DFT results

Q: What does LAK on r2SCAN geometries give for an O atom (bonded to 3 Ga at 1.86 to 1.91 Å) in Ga-Zn-O in the amorphous phase (Ga:Zn at. ratio 5:1) (quenched structure 2, no defects) (remark: such values missed their lab check; a learned potential made the glass)?
A: The quadrupole coupling C_Q of ¹⁷O is 5.36 MHz.

Task: estimate the LAK + defect scattering theory result for off-center O on the Si site in molybdenum disilicide (I4/mmm) (remark: not checked against measurements; only the initial slope, as a whole at.% may add far less; may not be converged with the cell's size).
Answer: residual resistivity in the dilute limit (averaged over directions) 160 μΩ cm per at.%